According to r²SCAN on HSE06 geometries, Ag on Si's site next to interstitial H in diamond cubic Si (space group Fd-3m) (charge +1, spin 1/2, about C1 symmetry, nucleus: Si with 4 Si at 2.35 to 2.36 Å, 3.74 Å from the atom with the most spin) (remark: the isotropic part lacks core polarization) has a Fermi-contact hyperfine coupling a for silicon-29 of -19.0 MHz and an anisotropic part b of the silicon-29 hyperfine interaction (where A∥ = a + 2b) of -4.37 MHz.